{"compound": "monoclinic Rb₂Cs₃I₅", "space_group": "C2/m", "method": "PBEsol", "me* [mₑ]": 0.33}
{"compound": "trigonal YSiTe₃", "space_group": "P3̄1m", "system": "2D form, 2-layer stack", "method": "r²SCAN+rVV10", "me* [mₑ]": 0.35}
{"compound": "monoclinic Li₈TeSe₃O₁₆", "space_group": "P2", "method": "SOGGA", "me* [mₑ]": 0.75}
{"compound": "rhombohedral HfGa₂MgO₆", "space_group": "R3", "method": "PBEsol", "me* [mₑ]": 0.36}
{"compound": "rhombohedral BeCs₄P₂", "space_group": "R3̄m", "method": "r²SCAN+SOC", "me* [mₑ]": 0.38}
{"compound": "monoclinic Pb₅SnO₈", "space_group": "P2/m", "method": "r2SCAN", "me* [mₑ]": 0.48}
{"compound": "cubic BiNiLa", "space_group": "F4̄3m", "method": "r2SCAN", "me* [mₑ]": 0.54}
{"compound": "tetragonal TaYSrBaO₆", "space_group": "I4̄", "method": "MN12-L", "remark": "doubtful", "me* [mₑ]": 0.85}
{"compound": "rhombohedral MgCa₄Te₅", "space_group": "R3̄m", "method": "rSCAN", "me* [mₑ]": 0.39}
{"compound": "WMo2S4Te2", "space_group": "Cm", "method": "SOGGA", "me* [mₑ]": 0.57}
{"compound": "hexagonal TiSiO₄", "space_group": "P6₃mc", "method": "PBEsol", "me* [mₑ]": 2.75}
{"compound": "rhombohedral Ga₂YLaO₆", "space_group": "R32", "method": "SCAN+rVV10", "me* [mₑ]": 0.51}
{"compound": "monoclinic ZrTeS₄", "space_group": "C2/m", "system": "2D form, 2-layer stack", "method": "GLLB-SC", "me* [mₑ]": 0.35}
{"compound": "monoclinic Sb₃AsSe₆", "space_group": "P2₁/m", "system": "2D form, 2-layer stack", "method": "rVV10", "me* [mₑ]": 0.22}
{"compound": "cubic Cd₄TeSe₃", "space_group": "P4̄3m", "method": "BLYP", "me* [mₑ]": 0.03}
{"compound": "HfSnPtSe6", "space_group": "R3", "method": "r²SCAN+D3(BJ)", "me* [mₑ]": 1.22}
{"compound": "tetragonal CaRb₂Cl₂I₂", "space_group": "I4/mmm", "method": "OFR2", "me* [mₑ]": 0.36}
{"compound": "trigonal SnPbMgSe₃", "space_group": "P3m1", "method": "HSE06", "me* [mₑ]": 0.24}
{"compound": "monoclinic Mo₂SeTe₃", "space_group": "P2/m", "system": "2D form, 4-layer stack", "method": "rVV10", "me* [mₑ]": 0.62}
{"compound": "orthorhombic MgTe", "space_group": "Cmc2₁", "method": "TASK", "remark": "doubtful", "me* [mₑ]": 0.39}
{"compound": "triclinic Sn₃Se₂S₄", "space_group": "P1̄", "system": "2D form, thickness 1 layer", "method": "LDA", "remark": "doubtful", "me* [mₑ]": 0.33}
{"compound": "LiTlCl4", "space_group": "C2/m", "system": "sheet, 3 layers", "method": "r²SCAN+D3(BJ)", "me* [mₑ]": 0.51}
{"compound": "Ba2CN2Br2", "space_group": "C2/m", "method": "PBEsol", "me* [mₑ]": 0.42}
{"compound": "monoclinic CdMgCa₄P₂As₂", "space_group": "Cm", "method": "GLLB-SC", "me* [mₑ]": 0.24}
{"compound": "monoclinic CdPbI₄", "space_group": "C2/m", "system": "2D form, 2-layer stack", "method": "rVV10", "me* [mₑ]": 0.35}
{"compound": "trigonal SnPb₅S₄Se₂", "space_group": "P3̄m1", "method": "r2SCAN", "remark": "doubtful", "me* [mₑ]": 0.16}
{"compound": "SiSbTe3", "space_group": "R-3", "method": "vdW-DF2", "me* [mₑ]": 0.12}
{"compound": "monoclinic GaInSe₃", "space_group": "C2/m", "system": "2D form, 2-layer stack", "method": "HSE03", "me* [mₑ]": 0.20}
{"compound": "monoclinic Sc₂Ge₂Se₅", "space_group": "Cm", "method": "LDA", "remark": "doubtful", "me* [mₑ]": 0.84}
{"compound": "monoclinic Al₂Ga₄As₃P₃", "space_group": "C2", "method": "PBEsol", "remark": "doubtful", "me* [mₑ]": 0.23}
{"compound": "FrK2Ag2AuBi2", "space_group": "C2/m", "method": "r2SCAN", "me* [mₑ]": 0.23}
{"compound": "Cs2AgAuCl6", "space_group": "I4/mmm", "method": "AM05", "me* [mₑ]": 0.65}